Calculated properties

compound, symmetry, case, functional, remark, result
N on O's site in amorphous InGaZnO4 (cooled at 270 K/ps), -, "at an O site originally bonded to Ga at 1.84 Å, Zn at 1.98 Å, Zn at 2.15 Å, In at 2.20 Å", HISS, "a learned potential made the glass; not checked against measurements, and a related check on crystals missed; one site in one model", E_c − ε(+1/-1) 1.65 eV; ε(+1/-1) − E_v 1.77 eV
"In-Ga-Zn oxide (amorphous, 2:1:1 metal atomic ratio)", -, "Zn atom (bonded to 4 O at 1.95 to 2.09 Å), defect-free, quenched sample 2", LAK on r2SCAN geometries, such values missed their lab check; a learned potential made the glass, nuclear quadrupole coupling constant C_Q of ⁶⁷Zn 54.4 MHz
polar orthorhombic (Pca21) ZrO2, -, "(001) film at +2% biaxial strain, uniform polarization reversal with the polar and spacer layers swapping roles", RPA@r2SCAN on r2SCAN+rVV10 geometries, not checked against measurements, switching barrier E_b 47.6 meV per formula unit
free pair of neutral helium and gallium atoms, -, "lowest electronic state found, relative to the separate atoms", scalar-relativistic Hartree-Fock, not checked against measurements, pair potential V(r) at r = 0.7 Å 53.60 eV; pair potential V(r) at r = 0.8 Å 33.41 eV; pair potential V(r) at r = 0.9 Å 21.07 eV; pair potential V(r) at r = 1 Å 13.56 eV; pair potential V(r) at r = 1.1 Å 8.961 eV; pair potential V(r) at r = 1.2 Å 6.094 eV
clean Si(001)-(2×1) capped with a single atomic layer of Sb, -, "reaction N (adatom) + Sb (top layer) → N (top layer) + Sb (adatom) (an adatom's exchange into the top layer), 2.36 nm² cell", transition-state theory on RPBE//r2SCAN+rVV10, not checked against measurements, "lg(k/s⁻¹), intermediate → TS, at 400 °C 9.4; lg(k/s⁻¹), intermediate → TS, at 600 °C 10.1; lg(k/s⁻¹), intermediate → TS, at 800 °C 10.6; lg(k/s⁻¹), intermediate → TS, at 1000 °C 10.9"
alpha-quartz SiO2, -, Li incorporated on the Si sublattice (Li(Si)), r2SCAN with HSE06 band edges, not converged with the cell's size; the host's gap may be too narrow; the carriers probably lie mostly on the host's atoms, ε(+3/+2) − E_v 1.37 eV; E_c − ε(+3/+2) 6.42 eV
elementary step CH3CCHC(CH3)O* + * → CH3CCHC(CH2)O* + H* on Mo(110), -, -, r2SCAN+rVV10//rev-vdW-DF2, the same calculation in rev-vdW-DF2 missed its lab check, forward activation barrier from the adsorbed reactant 0.50 eV
Sn in place of one Ta atom 1.3 Å below the Al-terminated Al3Ta(110) surface, -, Sn relaxes off the site, BEEF-vdW on rescaled rev-vdW-DF2 geometries, the same calculation in rev-vdW-DF2 missed its lab check on pure metals, substitutional defect formation energy with chemical potentials from solid α-Sn and solid Ta 1.72 eV; segregation energy ΔE_seg referenced to a like site 4.0 Å beneath the surface (negative values favour this site) -1.20 eV
second intermediate in the aqueous cleavage of the Si-O bond of SiF3-OSi(OH)3 (a cluster model of SiO2) by water (helped by H3PO4), -, "3 further explicit waters, etchant at 1 mol/L, associative path; at this point: adduct", ωB97M-V/SMD//B3LYP-D4, -, Wiberg bond order between the central Si and the leaving O 0.57; central Si atomic charge (IAO) 1.97 e; partial charge on the leaving oxygen from intrinsic atomic orbital analysis -1.03 e
WCl4(OH2) + Cl⁻ channel of DEA to gaseous WCl5(OH2), -, -, PBE0-D3(BJ)//ωB97X-D3(BJ), not checked against measurements, thermochemical threshold E_th(0 K) -0.81 eV
gas-phase reaction CH3C(CH3)NCCH → CH3CNCCH + CH3, -, -, RPBE//PBE0-D3(BJ), not checked against measurements, ΔH_r(T = 298 K) 340.3 kJ/mol
free pair of neutral scandium and xenon atoms, -, "lowest electronic state found, relative to the separate atoms", scalar-relativistic r2SCAN, not checked against measurements, pair potential V(r) at r = 3.25 Å 0.141 eV; pair potential V(r) at r = 3.5 Å 0.075 eV; pair potential V(r) at r = 3.75 Å 0.037 eV
WC, P-6m2, Co in an interstitial position (Co(i)), RPBE on r2SCAN geometries, not checked against measurements, solution energy of Co relative to bulk Co 5.56 eV
*Ti(N(CH3)2)2Cl2 + *AlCl2 → *Ti(N(CH3)2)2Cl + *AlCl3 on Al3Ti(110) (Al-terminated), -, -, harmonic transition-state theory on RPBE//rev-vdW-DF2, -, "lg(k_f/s⁻¹) at 200 °C, site-normalised, unit coverages 7.1; lg(k_f/s⁻¹) at 300 °C, site-normalised, unit coverages 8.0; lg(k_f/s⁻¹) at 400 °C, site-normalised, unit coverages 8.7; log10 of the reverse reaction rate per site in s⁻¹ at unit coverages and 300 °C 4.1"
AuPb3, I-42m, r2SCAN structure, r2SCAN + Boltzmann transport with a constant mean free path, "this method missed its lab check; a component's sign depends on the scattering that is assumed; the bands' parts of the mean Hall coefficient nearly cancel, so unequal scattering could change even its sign", "295 K ordinary Hall coeff. (low field, B along a, − for electrons, + for holes) 1.08 ×10⁻¹⁰ m³/C; low-field ordinary Hall coeff. (295 K, B ∥ c, n-type negative) -0.456 ×10⁻¹⁰ m³/C; direction-averaged ordinary low-field Hall coefficient R_H at 295 K (negative for electrons) 0.571 ×10⁻¹⁰ m³/C"
gaseous SiF(NMe2)⁺, -, "doublet, cation of: (dimethylamido)fluorosilicon", ωB97X-D3(BJ), -, net atomic charge of silicon in the Hirshfeld scheme 0.81 e; net atomic charge of fluorine in the Hirshfeld scheme -0.10 e; dimethylamido ligand charge (Hirshfeld) 0.29 e; Hirshfeld spin on Si 0.80; Hirshfeld spin on F 0.08; integrated spin density on the dimethylamido moiety (Hirshfeld partitioning) 0.12
interstitial F at the coherent interface of C54 TiSi2(001) with O-terminated α-quartz SiO2(0001), -, "one solute atom per 0.59 nm², matched at 1:1 surface cells, rotated by 0.1°, SiO2 strained by -2.9% and -3.4%, with a the shortest axis and c the longest", r²SCAN, "this method missed its lab check; an idealized interface, with no sites tried inside the SiO2; the host has moments that may be an artifact; the conductor would break within itself first; the fracture surfaces are metastable; the bare oxygen-rich face may have a lower form", "Rice-Wang change in cleavage work per impurity atom (negative when embrittling), impurity left on the TiSi2 side of the cleaved interface -1.19 eV; change in work of separation per unit area, solute on the TiSi2 fracture surface -0.32 J m-2"
reaction CaBr2(g) + e⁻ → CaBr⁺(g) + Br⁻(g) + e⁻, -, -, CCSD(T)//ωB97X-D3(BJ), not checked against measurements, thermochemical threshold E_th(0 K) 7.15 eV
Si2H6 on clean CoSi2(111) with a Si-Co-Si trilayer termination, -, "coverage 0.91 per nm², intact", r2SCAN+rVV10, "at best metastable, as a reacted form is lower in r2SCAN+rVV10; some Bader basins are ill defined", net Bader charge of the adsorbate -0.04 e
gaseous SiHF3, -, name: trifluorosilane, CCSD(T)//ωB97X-D3(BJ), the ion is at best metastable, adiabatic electron affinity (AEA) -0.86 eV
"reaction Si(SiH3)(OH)2-SiH3 + NH3 (Si-Si cleavage, aqueous, Si cluster model)", -, "3 further explicit waters, etchant at 1 mol/L, associative path", PBE0-D3(BJ)/SMD//B3LYP-D4, this method missed its lab check, "free energy of activation ΔG_act (25 °C, max. rise from reactants or any prior minimum) 88.8 kJ/mol; lg(k/s⁻¹) per bond from Eyring theory at 25 °C and c(etchant) = 1 mol/L -2.8"
V_O with added N near the a-Al2O3/a-InGaZnO4 interface, -, 0.7 Å into the amorphous InGaZnO4 from interface 2, HISS, one site in one model; includes a wider rearrangement of the stack; an unsure charge correction; the same calculation in HSE06 missed its lab check, (+3/+1) charge transition level above the VBM of amorphous InGaZnO4 1.75 eV
NiSi, Pnma, "pair of substitutional Al on the Si site and off-centre substitutional O on the Ni site, MnP type structure, 96-site supercell, 1.85 Å apart, on lattice sites 2.31 Å apart, sharing no host neighbours, O beside 2 Si", r²SCAN, -, change in relaxation volume upon pair formation -0.8 Å³; largest displacement among the host lattice atoms 0.31 Å; Bader charge on Al 1.99 e; d_min(Al-Ni) 2.36 Å; off-centre shift of aluminum relative to its lattice site 0.29 Å; Bader charge on O -1.74 e
wurtzite AlN with Hf on 18.8% of the cation sites and compensating vacancies on 6.25% of the cation sites, -, "stress-free, one quasi-random Al36Hf9N48 cell, single domain", r²SCAN, not checked against measurements, stiffness coefficient C11 310 GPa; stiffness coefficient C12 130 GPa; stiffness coefficient C13 107 GPa; stiffness coefficient C33 226 GPa; stiffness coefficient C44 95 GPa